Computed values

Q: What does B3LYP-D4/C-PCM give for the third transition state in the aqueous oxidation of the Ge-Si bond of Ge(SiH3)3-SiH3 (a cluster model of SiGe) by HO2⁻ (3 further explicit waters, etchant at 1 mol/L, multistep oxidation; at this point: Ge-O forms and O-O breaks)?
A: The Ge–Si_LG distance (LG: leaving group) is 5.138 angstrom, the imaginary-mode frequency νi (magnitude) is 387 cm⁻¹, the d(Ge–O) of the forming bond is 2.817 angstrom and the angle between the forming bond and the leaving-group bond is 17 degrees.

Q: What does B3LYP-D4/C-PCM give for the transition state in the aqueous cleavage of the Ge-Si bond of GeH(SiH3)2-SiH3 (a cluster model of SiGe) by water (3 further explicit waters, in pure water, direct path with no adduct; at this point: Ge-O forms, Ge-Si breaks and 4 H transfers)?
A: The Ge–Si_LG distance (LG: leaving group) is 3.399 angstrom, the imaginary-mode frequency νi (magnitude) is 371 cm⁻¹, the d(Ge–O) of the forming bond is 1.898 angstrom and the angle between the forming bond and the leaving-group bond is 176 degrees.

Q: What does B3LYP-D4/C-PCM give for the second intermediate in the aqueous cleavage of the Ge-Si bond of Ge(OH)2F-SiH3 (a cluster model of SiGe) by water (3 further explicit waters, in pure water, associative path; at this point: with the bond broken and a new group on the center)?
A: The Ge–Si_LG distance (LG: leaving group) is 4.161 angstrom.

Task: estimate the B3LYP-D4/C-PCM result for the second intermediate in the aqueous cleavage of the Ge-Si bond of GeH(SiH3)F-SiH3 (a cluster model of SiGe) by F⁻ (3 further explicit waters, etchant at 1 mol/L, associative path; at this point: with the bond broken and a new group on the center).
Answer: Ge–Si_LG distance (LG: leaving group) 4.502 angstrom, new Ge–O bond length 2.169 angstrom and bond angle between the newly attached and departing groups 43 degrees

Task: estimate the B3LYP-D4/C-PCM result for the SiGe cluster model GeH(SiH3)(OH)-SiH3 in the intermediate state of its Ge–Si bond-breaking reaction with HF in water (3 further explicit waters, etchant at 1 mol/L, associative path; at this point: adduct).
Answer: Ge–Si_LG distance (LG: leaving group) 2.394 angstrom, new Ge–F bond length 1.898 angstrom and bond angle between the newly attached and departing groups 99 degrees

Task: estimate the ωB97X-D3(BJ) result for the reaction of GeCl4 with SiH4 to form GeCl3SiH3 and HCl in the gas phase.
Answer: newly formed Ge–Si bond distance in product 1 2.36 angstrom, MBO of the newly formed Ge–Si bond in product 1 0.87, Hirshfeld stockholder charge on the first product's germanium atom 0.32 e, length of the new hydrogen–chlorine bond in the second reaction product 1.28 angstrom and Mayer bond index for the H-Cl bond formed in the second product 0.99

Q: What does B3LYP-D4/C-PCM give for the first transition state in the aqueous oxidation of the Ge-Si bond of Ge(GeH3)(SiH3)(OH)-SiH3 (a cluster model of SiGe) by peracetic acid (3 further explicit waters, etchant at 1 mol/L, multistep oxidation; at this point: Si-O forms)?
A: The Ge–Si_LG distance (LG: leaving group) is 2.398 angstrom and the imaginary-mode frequency νi (magnitude) is 55 cm⁻¹.

Task: estimate the B3LYP-D4/C-PCM result for the second saddle point along the reaction path for Ge–Si bond rupture by HF in water-solvated Ge(SiH3)2F-SiH3 (cluster model for SiGe) (3 further explicit waters, etchant at 1 mol/L, associative path; at this point: Ge-Si breaks and H transfer).
Answer: Ge–Si_LG distance (LG: leaving group) 3.623 angstrom and imaginary-mode frequency νi (magnitude) 115 cm⁻¹

Q: What does B3LYP-D4/C-PCM give for GeH(OH)2–SiH3 in aqueous solution (prior to attack on the bond marked by the dash)?
A: The Ge–Si_LG distance (LG: leaving group) is 2.389 angstrom.

Q: What does B3LYP-D4/C-PCM give for the first intermediate in the aqueous oxidation of the Ge-Si bond of Ge(SiH3)(OH)2-SiH3 (a cluster model of SiGe) by H2O2 (1 further explicit water, etchant at 1 mol/L, multistep oxidation; at this point: with the bond whole)?
A: The Ge–Si_LG distance (LG: leaving group) is 2.462 angstrom.

Task: estimate the B3LYP-D4/C-PCM result for Ge(OH)2F–SiH3 in aqueous solution (prior to attack on the bond marked by the dash).
Answer: Ge–Si_LG distance (LG: leaving group) 2.399 angstrom

Q: What does B3LYP-D4/C-PCM give for aqueous GeH2-Si on an edge of a ten-atom cage cut from silicon and capped with H, as on a (100) face, with Si elsewhere (before any attack on the bond shown by the dash)?
A: The Ge–Si_LG distance (LG: leaving group) is 2.396 angstrom.

Q: What does B3LYP-D4/C-PCM give for the first intermediate in the aqueous oxidation of the Ge-Si bond of Ge(SiH3)2F-SiH3 (a cluster model of SiGe) by HO2⁻ (3 further explicit waters, etchant at 1 mol/L, multistep oxidation; at this point: with the bond whole)?
A: The Ge–Si_LG distance (LG: leaving group) is 2.760 angstrom.

Q: What does B3LYP-D4/C-PCM give for the second saddle point along the reaction path for Ge–Si bond rupture by HCl in water-solvated Ge(SiH3)(OH)2-SiH3 (cluster model for SiGe) (3 further explicit waters, etchant at 1 mol/L, its parts already together, direct path with no adduct; at this point: 2 H transfers)?
A: The Ge–Si_LG distance (LG: leaving group) is 4.115 angstrom and the imaginary-mode frequency νi (magnitude) is 780 cm⁻¹.

Task: estimate the B3LYP-D4/C-PCM result for the intermediate in the aqueous oxidation of the Ge-Si bond of Ge(SiH3)2F-SiH3 (a cluster model of SiGe) by H2O2 (3 further explicit waters, etchant at 1 mol/L, multistep oxidation; at this point: with the bond whole).
Answer: Ge–Si_LG distance (LG: leaving group) 2.418 angstrom

Task: estimate the B3LYP-D4/C-PCM result for the first transition state for hydrolysis of the Ge-Si bond of the SiGe cluster model GeH(OH)2-SiH3 in aqueous solution (3 further explicit waters, in pure water, direct path with no adduct; at this point: Ge-O forms, Ge-Si breaks and H transfer).
Answer: Ge–Si_LG distance (LG: leaving group) 3.456 angstrom, imaginary-mode frequency νi (magnitude) 73 cm⁻¹, d(Ge–O) of the forming bond 1.815 angstrom and angle between the forming bond and the leaving-group bond 167 degrees

Task: estimate the B3LYP-D4/C-PCM result for the transition state in the aqueous oxidation of the Ge-Si bond of GeH(SiH3)2-SiH3 (a cluster model of SiGe) by peracetic acid (3 further explicit waters, etchant at 1 mol/L, one-step oxidation; at this point: Ge-O forms, Si-O forms, Ge-Si breaks, O-O breaks and H transfer).
Answer: Ge–Si_LG distance (LG: leaving group) 2.502 angstrom, imaginary-mode frequency νi (magnitude) 482 cm⁻¹, d(Ge–O) of the forming bond 2.665 angstrom and angle between the forming bond and the leaving-group bond 42 degrees

Task: estimate the B3LYP-D4/C-PCM result for the first intermediate of Ge–Si bond scission in Ge(OH)2F-SiH3 (SiGe cluster model) by aqueous HF2⁻ (3 further explicit waters, etchant at 1 mol/L, associative path; at this point: adduct).
Answer: Ge–Si_LG distance (LG: leaving group) 2.387 angstrom

Task: estimate the B3LYP-D4/C-PCM result for the intermediate state in Ge-Si bond cleavage by F⁻(aq) in SiGe modeled as the cluster GeH2(SiH3)-SiH3 (3 further explicit waters, etchant at 1 mol/L, direct path with no adduct; at this point: with the bond broken and a new group on the center).
Answer: Ge–Si_LG distance (LG: leaving group) 4.472 angstrom

Q: What does B3LYP-D4/C-PCM give for the first transition state of Ge-Si bond breaking in the wet etching of SiGe by aqueous OH⁻ (cluster model GeH(SiH3)(OH)-SiH3) (3 further explicit waters, etchant at 1 mol/L, associative path; at this point: Ge-O forms and H transfer)?
A: The Ge–Si_LG distance (LG: leaving group) is 2.390 angstrom, the imaginary-mode frequency νi (magnitude) is 824 cm⁻¹, the d(Ge–O) of the forming bond is 2.490 angstrom and the angle between the forming bond and the leaving-group bond is 81 degrees.

Task: estimate the B3LYP-D4/C-PCM result for the second intermediate in the aqueous oxidation of the Ge-Si bond of GeH(GeH3)2-SiH3 (a cluster model of SiGe) by HO2⁻ (3 further explicit waters, etchant at 1 mol/L, multistep oxidation; at this point: with the bond broken and nothing in its place).
Answer: Ge–Si_LG distance (LG: leaving group) 4.333 angstrom